Relaxed structures from a DFT study of Al on Cd's site at the perfect screw dislocation in CdTe (F-43m)

They can include metastable forms and reference structures, such as a clean host or a free molecule. Learned potentials proposed many of the starting structures, and made any amorphous part.

The defect in the dipole's cell (AlCd287Te288, charge -1), relaxed in r2SCAN:
576
Lattice="24.4714 -22.6404 2.3182 23.7863 22.6404 -2.3204 0 0 18.5481" pbc="T T T"
Cd 33.036 11.842 -0.909
Cd 30.348 8.065 -0.795
Cd 16.945 11.72 -0.819
Te 16.918 14.553 -0.764
Te 27.674 7.106 -0.657
Te 30.353 10.901 -0.724
Cd 22.3 7.979 -0.644
Te 22.305 10.818 -0.645
Cd 24.976 11.788 -0.618
Te 24.961 14.622 -0.466
Cd 19.591 15.512 -0.522
Cd 27.632 15.592 -0.521
Te 19.556 18.334 -0.201
Te 27.574 18.421 -0.236
Cd 22.214 19.319 -0.153
Te 2.28 -0.472 0.226
Cd 30.573 -3.237 0.341
Cd 45.15 0.421 0.322
Cd 4.938 0.504 0.283
Te 42.488 -0.566 0.449
Cd 14.453 -3.312 0.489
Te 10.303 -0.443 0.513
Te 36.089 -4.143 0.642
Te 4.898 3.332 0.554
Cd 39.754 4.182 0.775
Cd 7.564 4.28 0.758
Te 7.565 7.118 0.816
Cd 36.036 -6.959 0.934
Cd 37.072 0.385 0.871
Te 37.077 3.228 1.012
Te 39.735 7.023 0.971
Cd 10.248 8.014 1.097
Cd 34.38 8.029 1.229
Cd 12.915 11.816 1.155
Te 12.945 3.243 1.301
Cd 11.919 -6.968 1.407
Cd 12.924 0.403 1.417
Te 15.601 7.034 1.356
Te 34.372 10.869 1.385
Cd 15.624 4.188 1.543
Cd 31.706 4.265 1.527
Te 31.7 7.104 1.497
Te 18.282 10.794 1.514
Te 9.246 -7.958 1.609
Cd 18.284 7.954 1.563
Cd 28.998 11.833 1.605
Te 11.93 -4.133 1.726
Te 20.987 3.254 1.743
Te 23.651 7.061 1.681
Cd 26.321 8.03 1.663
Te 26.326 10.867 1.695
Cd 20.957 11.746 1.67
Te 34.443 -0.456 1.776
Te 29.032 3.332 1.756
Cd 23.653 4.225 1.802
Te 20.936 14.58 1.797
Te 28.988 14.667 1.781
Cd 38.599 -3.303 1.905
Te 18.351 -0.561 1.867
Cd 23.606 15.551 1.862
Cd 6.454 -3.24 1.979
Cd 21.01 0.42 1.991
Cd 29.064 0.507 2.014
Te 26.409 -0.476 2.08
Cd 26.216 19.355 2.109
Te 23.552 18.378 2.152
Te 23.892 -4.265 2.498
Cd 18.52 -3.348 2.53
Cd 26.551 -3.287 2.524
Te 46.523 -0.511 2.611
Te 6.284 -0.448 2.586
Cd 0.927 0.466 2.566
Te 31.947 -4.195 2.693
Cd 23.999 -18.419 2.835
Cd 23.965 -7.093 2.786
Te 15.869 -4.301 2.814
Cd 34.584 -3.171 2.798
Cd 41.099 0.368 2.815
Cd 8.933 0.526 2.836
Te 21.331 -19.388 2.899
Te 21.299 -8.059 2.862
Te 29.343 -7.982 2.873
Te 23.993 -15.583 2.967
Cd 26.662 -14.619 2.981
Te 26.668 -11.78 2.958
Cd 21.299 -10.893 2.985
Cd 29.335 -10.819 3.046
Cd 32.014 -7.028 3.03
Cd 18.626 -14.681 3.087
Te 18.628 -11.843 3.15
Cd 15.925 -7.122 3.113
Te 38.448 -0.641 3.095
Te 41.091 3.214 3.068
Te 8.92 3.353 3.087
Te 34.716 -11.78 3.274
Te 37.385 -7.983 3.281
Cd 38.399 8.004 3.312
Cd 35.73 4.22 3.357
Te 11.593 7.055 3.437
Cd 13.259 -10.819 3.502
Te 35.723 7.061 3.522
Te 14.251 10.85 3.505
Cd 11.595 4.209 3.586
Te 13.256 -7.979 3.681
Cd 14.266 8.003 3.653
Cd 33.037 11.844 3.725
Cd 30.349 8.065 3.818
Cd 16.936 11.739 3.82
Cd 40.056 -7.126 3.868
Te 14.31 -0.654 3.857
Te 16.956 3.218 3.89
Te 33.052 3.358 3.85
Te 19.627 7.019 3.896
Te 30.355 10.901 3.904
Te 16.923 14.574 3.886
Cd 7.883 -7.027 3.954
Cd 19.627 4.177 4.044
Te 27.677 7.104 3.974
Cd 22.299 7.981 3.995
Te 22.301 10.82 3.992
Cd 24.973 11.788 4.02
Cd 16.953 0.366 4.139
Cd 33.057 0.537 4.072
Te 25.011 3.298 4.127
Cd 27.676 4.27 4.067
Cd 19.595 15.519 4.121
Cd 27.626 15.589 4.119
Te 40.027 -4.308 4.189
Cd 10.466 -3.181 4.169
Te 24.953 14.622 4.173
Te 7.819 -4.188 4.26
Te 22.384 -0.513 4.335
Cd 42.681 -3.343 4.446
Te 30.411 -0.445 4.352
Cd 25.042 0.469 4.372
Te 19.539 18.342 4.438
Te 27.576 18.42 4.402
Cd 22.2 19.323 4.486
Cd 22.524 -3.323 4.789
Te 19.873 -4.302 4.862
Te 27.913 -4.223 4.869
Te 2.279 -0.472 4.865
Cd 4.938 0.505 4.921
Cd 30.57 -3.232 4.963
Cd 45.163 0.427 4.958
Te 25.355 -19.344 5.142
Te 25.31 -8.022 5.123
Cd 14.457 -3.309 5.127
Te 42.502 -0.557 5.083
Cd 19.975 -18.459 5.236
Cd 28.021 -18.377 5.193
Cd 19.949 -7.126 5.179
Cd 27.974 -7.052 5.17
Te 36.089 -4.141 5.211
Te 10.303 -0.442 5.151
Te 4.898 3.333 5.191
Te 28.016 -15.54 5.301
Cd 22.641 -14.66 5.292
Te 22.647 -11.822 5.304
Cd 25.314 -10.858 5.271
Te 19.971 -15.621 5.394
Cd 30.687 -14.587 5.439
Te 30.695 -11.746 5.375
Te 17.281 -8.067 5.422
Te 33.388 -7.962 5.368
Cd 39.762 4.194 5.412
Cd 7.564 4.284 5.394
Cd 17.281 -10.9 5.479
Cd 37.049 0.43 5.515
Te 7.565 7.122 5.451
Cd 33.371 -10.807 5.562
Cd 36.058 -6.971 5.578
Te 37.076 3.262 5.65
Te 39.737 7.034 5.608
Cd 10.249 8.018 5.728
Te 14.6 -11.797 5.793
Cd 12.911 11.833 5.792
Te 12.946 3.247 5.937
Cd 34.386 8.038 5.864
Cd 11.921 -6.967 6.041
Te 15.6 7.041 6
Te 34.374 10.878 6.021
Cd 12.924 0.407 6.053
Te 31.693 7.15 6.133
Te 9.248 -7.956 6.244
Cd 15.624 4.193 6.182
Cd 31.678 4.324 6.156
Cd 18.283 7.962 6.2
Te 18.279 10.802 6.151
Cd 29.004 11.824 6.241
Te 23.657 7.058 6.315
Cd 26.328 8.027 6.297
Te 26.33 10.863 6.328
Cd 20.955 11.75 6.308
Te 11.933 -4.132 6.362
Te 34.426 -0.429 6.405
Te 20.993 3.253 6.377
Te 29.024 3.343 6.391
Cd 23.66 4.222 6.439
Te 20.926 14.584 6.445
Te 28.991 14.661 6.414
Cd 38.6 -3.313 6.496
Te 18.356 -0.562 6.501
Cd 23.599 15.55 6.503
Cd 6.455 -3.239 6.616
Cd 21.015 0.419 6.627
Cd 29.045 0.518 6.641
Te 26.394 -0.468 6.715
Cd 26.217 19.356 6.744
Te 23.553 18.378 6.783
Te 23.866 -4.27 7.13
Cd 26.511 -3.28 7.134
Cd 18.527 -3.348 7.168
Te 6.285 -0.447 7.223
Cd 0.927 0.467 7.205
Te 31.941 -4.183 7.326
Cd 34.586 -3.165 7.345
Te 46.522 -0.508 7.253
Cd 23.965 -7.096 7.438
Cd 41.115 0.379 7.442
Te 21.337 -19.382 7.536
Cd 24.005 -18.416 7.472
Te 21.298 -8.058 7.505
Te 29.338 -7.981 7.512
Te 15.874 -4.298 7.452
Cd 8.933 0.53 7.473
Te 23.996 -15.58 7.604
Cd 26.665 -14.617 7.617
Te 26.67 -11.778 7.596
Cd 21.3 -10.892 7.626
Cd 32.004 -7.02 7.639
Cd 18.629 -14.675 7.726
Cd 29.339 -10.82 7.676
Cd 15.928 -7.119 7.748
Te 38.461 -0.64 7.694
Te 41.095 3.222 7.705
Te 8.921 3.357 7.725
Te 18.629 -11.839 7.788
Te 34.717 -11.776 7.898
Cd 38.403 8.014 7.95
Te 37.372 -7.961 7.982
Cd 35.732 4.242 7.998
Cd 13.262 -10.812 8.139
Te 11.594 7.062 8.072
Cd 11.596 4.213 8.222
Te 35.724 7.08 8.162
Te 14.245 10.872 8.152
Te 13.259 -7.973 8.317
Cd 14.263 8.018 8.293
Cd 33.039 11.843 8.365
Cd 40.053 -7.107 8.511
Te 14.311 -0.655 8.492
Te 16.961 3.211 8.521
Te 33.036 3.429 8.473
Te 19.633 7.016 8.526
Cd 30.352 8.065 8.478
Te 30.357 10.902 8.548
Cd 16.94 11.74 8.461
Te 16.89 14.578 8.542
Cd 7.884 -7.029 8.59
Cd 33.012 0.623 8.65
Te 27.679 7.107 8.615
Cd 22.304 7.979 8.627
Te 22.308 10.818 8.623
Cd 19.631 4.174 8.677
Cd 27.68 4.274 8.711
Cd 24.98 11.786 8.653
Te 39.988 -4.29 8.832
Cd 10.467 -3.182 8.805
Cd 16.956 0.36 8.773
Te 25.016 3.299 8.769
Te 24.961 14.62 8.804
Cd 19.573 15.522 8.765
Cd 27.633 15.588 8.751
Te 7.82 -4.19 8.897
Te 22.386 -0.511 8.976
Te 30.398 -0.431 8.978
Cd 25.043 0.47 9.019
Te 27.576 18.418 9.037
Cd 42.653 -3.339 9.082
Te 19.541 18.347 9.061
Cd 22.204 19.324 9.116
Cd 22.534 -3.319 9.44
Te 19.88 -4.297 9.504
Te 27.839 -4.24 9.491
Cd 30.457 -3.23 9.532
Te 2.28 -0.471 9.504
Cd 45.153 0.427 9.599
Cd 4.938 0.507 9.558
Te 42.488 -0.554 9.725
Te 25.356 -19.342 9.781
Cd 28.022 -18.376 9.831
Te 25.327 -8.021 9.77
Cd 19.946 -7.121 9.818
Cd 28.002 -7.066 9.83
Te 36.096 -4.117 9.819
Cd 14.457 -3.31 9.763
Te 10.303 -0.443 9.787
Te 4.899 3.336 9.829
Cd 19.98 -18.455 9.873
Te 28.017 -15.538 9.939
Cd 22.646 -14.658 9.93
Te 22.652 -11.819 9.943
Cd 25.32 -10.857 9.911
Te 19.976 -15.617 10.031
Te 30.692 -11.745 10.012
Te 33.38 -7.977 9.991
Cd 39.764 4.205 10.05
Cd 7.564 4.286 10.032
Cd 30.687 -14.588 10.074
Cd 17.283 -10.896 10.117
Te 17.28 -8.063 10.06
Cd 37.133 0.434 10.1
Te 7.565 7.126 10.089
Cd 33.372 -10.829 10.187
Cd 36.009 -6.94 10.246
Te 39.74 7.041 10.245
Te 37.081 3.267 10.282
Te 14.601 -11.789 10.431
Cd 10.251 8.009 10.368
Cd 34.384 8.035 10.511
Cd 12.912 11.795 10.462
Te 12.945 3.245 10.572
Te 15.609 7.025 10.622
Cd 11.921 -6.967 10.679
Cd 12.923 0.404 10.689
Te 34.373 10.875 10.663
Cd 15.627 4.179 10.812
Cd 31.696 4.297 10.84
Te 31.698 7.131 10.787
Cd 18.29 7.951 10.832
Te 18.293 10.792 10.777
Te 9.248 -7.957 10.882
Cd 26.327 8.028 10.937
Cd 20.967 11.748 10.941
Cd 29.003 11.828 10.881
Te 11.933 -4.131 10.999
Te 34.416 -0.199 10.996
Te 20.992 3.253 11.014
Te 29.029 3.346 11.038
Te 23.657 7.059 10.952
Te 26.33 10.864 10.966
Te 18.355 -0.562 11.139
Cd 23.659 4.223 11.076
Te 20.939 14.583 11.068
Te 28.992 14.664 11.052
Cd 23.61 15.552 11.132
Cd 38.595 -3.272 11.164
Cd 6.454 -3.241 11.252
Cd 34.131 -2.932 11.318
Cd 21.014 0.42 11.266
Cd 29.052 0.523 11.283
Te 26.403 -0.468 11.36
Te 23.551 18.379 11.417
Cd 26.216 19.355 11.379
Te 23.885 -4.261 11.78
Cd 18.525 -3.348 11.807
Cd 26.54 -3.275 11.814
Cd 0.926 0.472 11.841
Te 31.784 -4.208 11.93
Te 46.521 -0.507 11.889
Te 6.284 -0.449 11.859
Cd 24.005 -18.413 12.11
Te 21.297 -8.054 12.14
Cd 23.961 -7.088 12.07
Te 15.873 -4.299 12.09
Cd 41.087 0.367 12.087
Cd 8.933 0.525 12.109
Te 21.336 -19.382 12.174
Te 24.002 -15.576 12.243
Te 26.683 -11.771 12.236
Te 29.393 -7.97 12.175
Cd 26.671 -14.612 12.257
Cd 21.303 -10.889 12.263
Cd 29.351 -10.812 12.321
Cd 32.084 -7.037 12.29
Te 41.087 3.213 12.341
Cd 18.634 -14.672 12.363
Te 18.631 -11.836 12.426
Cd 15.926 -7.119 12.388
Te 38.423 -0.631 12.353
Te 8.919 3.352 12.36
Te 34.716 -11.776 12.535
Cd 38.399 8.003 12.591
Te 37.324 -7.948 12.725
Cd 35.737 4.214 12.65
Te 11.592 7.051 12.71
Cd 13.261 -10.814 12.779
Te 35.724 7.056 12.802
Te 14.277 10.817 12.775
Cd 11.594 4.203 12.859
Cd 14.274 7.966 12.926
Te 13.257 -7.975 12.956
Cd 33.037 11.843 13.005
Te 14.31 -0.656 13.129
Te 33.054 3.361 13.15
Cd 30.349 8.066 13.117
Cd 16.962 11.715 13.093
Cd 40.067 -7.078 13.179
Cd 7.885 -7.029 13.227
Te 16.959 3.21 13.16
Te 19.632 7.013 13.163
Te 30.355 10.902 13.187
Te 16.942 14.553 13.155
Cd 19.629 4.172 13.314
Te 27.677 7.106 13.255
Cd 22.303 7.978 13.265
Te 22.308 10.817 13.261
Cd 24.979 11.787 13.291
Cd 10.467 -3.183 13.442
Cd 16.953 0.359 13.411
Cd 33.041 0.542 13.431
Te 25.013 3.3 13.407
Cd 27.677 4.272 13.356
Te 24.961 14.622 13.44
Cd 19.614 15.521 13.398
Cd 27.633 15.59 13.389
Te 40.019 -4.274 13.464
Te 7.82 -4.19 13.533
Te 22.387 -0.51 13.614
Te 30.397 -0.428 13.635
Cd 42.683 -3.33 13.713
Cd 25.045 0.471 13.66
Te 19.547 18.343 13.7
Te 27.576 18.42 13.672
Cd 22.208 19.323 13.755
Te 19.878 -4.298 14.142
Cd 22.531 -3.319 14.079
Te 2.278 -0.472 14.139
Te 27.913 -4.216 14.154
Cd 45.152 0.429 14.233
Cd 4.936 0.504 14.194
Cd 30.557 -3.191 14.29
Te 25.361 -19.337 14.418
Te 25.324 -8.015 14.398
Cd 14.456 -3.311 14.401
Te 42.487 -0.552 14.359
Te 10.302 -0.444 14.424
Cd 19.972 -18.46 14.51
Cd 28.027 -18.364 14.468
Cd 25.321 -10.853 14.546
Cd 19.944 -7.122 14.455
Cd 27.987 -7.044 14.454
Te 4.896 3.333 14.465
Te 28.033 -15.524 14.576
Cd 22.644 -14.657 14.566
Te 22.654 -11.818 14.579
Te 19.974 -15.62 14.668
Cd 30.704 -14.561 14.714
Te 30.732 -11.711 14.653
Te 17.278 -8.067 14.698
Te 33.563 -7.921 14.679
Te 36.15 -4.442 14.665
Cd 39.755 4.177 14.692
Cd 7.561 4.28 14.667
Te 7.561 7.119 14.726
Cd 17.28 -10.9 14.756
Cd 33.424 -10.822 14.849
Cd 37.058 0.386 14.824
Al 36.102 -7.044 14.905
Te 37.075 3.222 14.933
Te 39.734 7.018 14.884
Cd 10.248 7.991 15.01
Cd 12.905 11.759 15.044
Te 14.599 -11.798 15.07
Cd 34.384 8.029 15.145
Te 12.944 3.242 15.211
Cd 11.92 -6.967 15.318
Cd 12.922 0.402 15.327
Te 15.609 7.02 15.271
Te 34.372 10.869 15.299
Te 31.697 7.127 15.424
Te 18.294 10.785 15.423
Te 9.247 -7.957 15.52
Cd 15.626 4.174 15.455
Cd 31.695 4.297 15.478
Cd 18.291 7.945 15.471
Cd 29 11.828 15.52
Te 11.932 -4.132 15.637
Te 23.653 7.06 15.591
Cd 26.323 8.029 15.575
Te 26.327 10.865 15.605
Cd 20.967 11.744 15.579
Te 34.457 -0.573 15.657
Te 20.989 3.254 15.653
Te 29.028 3.341 15.678
Cd 23.656 4.224 15.715
Te 20.948 14.578 15.711
Te 28.99 14.664 15.69
Te 18.353 -0.562 15.777
Cd 23.616 15.552 15.772
Cd 38.597 -3.457 15.86
Cd 6.455 -3.24 15.888
Cd 21.012 0.42 15.903
Te 26.402 -0.471 15.999
Cd 29.052 0.519 15.953
Cd 26.219 19.356 16.016
Te 23.556 18.379 16.055
Te 23.888 -4.264 16.414
Cd 18.524 -3.348 16.445
Cd 26.543 -3.281 16.447
Te 46.518 -0.509 16.523
Te 6.284 -0.448 16.495
Cd 0.924 0.466 16.477
Te 31.952 -4.191 16.605
Cd 24.003 -18.414 16.746
Cd 23.961 -7.091 16.706
Te 15.872 -4.3 16.727
Cd 34.637 -3.291 16.736
Cd 41.072 0.339 16.726
Cd 8.933 0.527 16.746
Te 21.334 -19.381 16.81
Te 21.297 -8.058 16.776
Te 29.387 -7.979 16.769
Te 24 -15.578 16.878
Cd 26.669 -14.614 16.891
Te 26.681 -11.774 16.868
Cd 21.298 -10.893 16.899
Cd 18.625 -14.682 17.001
Cd 29.35 -10.819 16.958
Cd 15.925 -7.121 17.025
Cd 32.051 -7.012 16.954
Te 38.439 -0.725 16.998
Te 41.083 3.19 16.981
Te 8.919 3.353 16.997
Te 18.628 -11.845 17.062
Te 37.324 -7.993 17.113
Te 34.707 -11.797 17.197
Cd 38.396 7.997 17.225
Cd 35.727 4.209 17.281
Cd 13.259 -10.817 17.416
Te 11.593 7.051 17.352
Te 35.72 7.05 17.437
Te 14.251 10.849 17.402
Cd 11.595 4.204 17.498
Te 13.256 -7.978 17.593
Cd 14.265 7.999 17.558
Cd 40.077 -7.125 17.76
Te 14.309 -0.657 17.767
Te 16.958 3.209 17.802
Te 33.062 3.301 17.753
Te 19.629 7.014 17.807
Cd 7.883 -7.028 17.865
Cd 16.952 0.359 18.05
Cd 33.098 0.465 17.963
Te 25.01 3.298 18.044
Cd 19.628 4.173 17.954
Cd 27.673 4.273 17.992
Cd 10.465 -3.182 18.08
Te 40.038 -4.333 18.152
Te 7.817 -4.189 18.171
Te 22.384 -0.511 18.25
Te 30.426 -0.453 18.265
Cd 25.042 0.469 18.297
Cd 42.695 -3.348 18.361
Cd 22.534 -3.32 18.713
Te 19.879 -4.299 18.777
Te 27.918 -4.228 18.781
Te 25.33 -8.02 19.028
Te 25.354 -19.344 19.054
Cd 19.965 -18.47 19.148
Cd 28.019 -18.378 19.105
Cd 19.943 -7.123 19.091
Cd 28.002 -7.057 19.07
Te 28.015 -15.541 19.213
Cd 22.639 -14.663 19.202
Te 22.651 -11.823 19.213
Cd 25.318 -10.856 19.18
Te 19.969 -15.629 19.304
Te 30.693 -11.75 19.292
Te 17.278 -8.069 19.334
Te 33.385 -7.976 19.289
Cd 30.686 -14.591 19.355
Cd 17.278 -10.903 19.391
Cd 33.368 -10.822 19.494
Te 14.598 -11.803 19.705
